Computed values

| formula | symmetry | case | theory | remark | mean outward displacement of first-shell atoms from the defect site [Å] | displacement d_max of the most displaced host atom [Å] |
|---|---|---|---|---|---|---|
| LiFePO4 | Cmcm | neutral P-on-Li antisite, 28-atom cell | r2SCAN | - | 0.093 | 0.208 |
| Ni2CuAl4 | R3m, No. 160 | neutral Ni vacancy (V_Ni) (next to 6 Al and 6 Ni), 28-atom supercell | r2SCAN | - | -0.021 | 0.046 |
| LaAg2Sn2 | I4/mmm, No. 139 | neutral Sn on the Ag site (Sn_Ag), 25-atom supercell | r2SCAN | - | 0.131 | 0.176 |
| Y2Pt3AgGe4 | P-4m2, No. 115 | neutral Y on the Pt site (Y_Pt) (5-fold site), 30-atom supercell | r2SCAN | - | 0.284 | 0.395 |
| Ca2TiIr3 | P63/mmc | neutral Ti vacancy, 36-atom cell | r2SCAN | - | 0.009 | 0.218 |
| HfTiNbSi6 | Cm | neutral Si vacancy (next to 4 Hf, 4 Si and 1 Ti), 36-atom cell | r2SCAN | - | 0.057 | 0.194 |
| ordered Zr0.25Ti0.75Fe | P4/mmm, No. 123 | neutral Ti vacancy (V_Ti) (site 3 of 3), 32-atom supercell | r2SCAN | - | 0.053 | 0.124 |
| HfSeTe | P1, No. 1 | neutral Hf vacancy (V_Hf) (site 1 of 5), 30-atom supercell | r2SCAN+D3(BJ) | doubtful: the cell, or its vacuum, may be too small for this result | 0.079 | 0.693 |
| Y3Zn2Ga | P4/mmm, No. 123 | neutral Zn vacancy (V_Zn), 24-atom supercell | r2SCAN | - | -0.024 | 0.049 |
| Pb3Sn2HgTe6 | Pm, No. 6 | neutral Sn vacancy (V_Sn) (site 1 of 2), 24-atom supercell | PBEsol | - | 0.024 | 0.183 |
| TiPd14Sn | P4/mmm, No. 123 | neutral Pd vacancy (V_Pd) (site 5 of 5), 32-atom supercell | r2SCAN | - | -0.047 | 0.099 |
| TaW3S8 | Imm2 | neutral W vacancy (site 1 of 2), 24-atom cell | r2SCAN+D3(BJ) | - | 0.026 | 0.451 |
| Ta3Nb2TiC6 | P-1, No. 2 | neutral C vacancy (V_C) (next to 2 Nb, 3 Ta and 1 Ti), 24-atom supercell | r2SCAN | - | 0.056 | 0.076 |
| ZrInSn | Cmcm, No. 63 | neutral In vacancy (V_In), 36-atom supercell | r2SCAN | - | -0.091 | 0.430 |
| ZrSSe | P2/m | neutral Zr vacancy (next to 2 S and 4 Se), 24-atom cell | r2SCAN+D3(BJ) | - | -0.339 | 0.754 |
| HfNiGe | F-43m, No. 216 | neutral Ge vacancy (V_Ge), 24-atom supercell | r2SCAN | - | 0.071 | 0.071 |
| NbSn2S6 | R-3, No. 148 | neutral Sn on the Nb site (Sn_Nb), 36-atom supercell | r2SCAN+D3(BJ) | - | 0.087 | 0.089 |
| CsCl-type barium telluride | - | neutral Te vacancy (V_Te), 32-atom supercell | r2SCAN | - | 0.176 | 0.259 |
| Hf5Ti2C7 | P-1, No. 2 | neutral Hf vacancy (V_Hf) (site 3 of 3), 42-atom supercell | r2SCAN | - | 0.123 | 0.134 |
| calcium hexafluorotitanate (CaTiF6) | R-3, No. 148 | neutral Ca vacancy (V_Ca), 32-atom supercell | PBEsol | - | 0.024 | 0.030 |
| ZnIn2SnO6 | R3, No. 146 | neutral Zn on the In site (Zn_In) (site 1 of 2), 40-atom supercell | r2SCAN | - | -0.045 | 0.112 |
| TaNi6Cu5 | P2/m, No. 10 | neutral Cu vacancy (V_Cu) (next to 3 Cu, 8 Ni and 1 Ta), 24-atom supercell | r2SCAN | - | -0.026 | 0.111 |
| Fe2Zn2OTe3 | P222_1, No. 17 | neutral O vacancy (V_O), 32-atom supercell | PBEsol | - | 0.084 | 0.602 |
| Ta2WRu9 | P4/mmm, No. 123 | neutral Ta on the W site (Ta_W), 48-atom supercell | r2SCAN | - | 0.034 | 0.035 |
| Al2B2P3Sb | R3m, No. 160 | neutral P vacancy (V_P) (site 3 of 3), 32-atom supercell | r2SCAN | - | 0.119 | 0.953 |
| CrTiWN3 | P3m1, No. 156 | neutral W vacancy (V_W), 24-atom supercell | r2SCAN | - | 0.083 | 0.214 |
| Ti7Al6 | R-3m, No. 166 | neutral Al vacancy (V_Al), 52-atom supercell | r2SCAN | - | -0.112 | 1.480 |
| Ru2CoAl3 | P4/mmm, No. 123 | neutral Al vacancy (V_Al) (8-fold site), 24-atom supercell | r2SCAN | - | -0.059 | 0.069 |
| TiW2NbSe8 | P-6m2, No. 187 | neutral Nb on the W site (Nb_W), 36-atom supercell | r2SCAN+rVV10 | - | 0.040 | 0.046 |
| Pt2Cu3Zn3 | Pmmm, No. 47 | neutral Cu on the Pt site (Cu_Pt), 32-atom supercell | r2SCAN | - | -0.023 | 0.037 |
| antifluorite potassium hexabromoosmate(IV) | - | neutral Br vacancy (V_Br), 36-atom supercell | r2SCAN | - | 0.233 | 0.233 |
| MgScAu4Zn2 | R-3m, No. 166 | neutral Au on the Zn site (Au_Zn), 32-atom supercell | r2SCAN | - | 0.107 | 0.320 |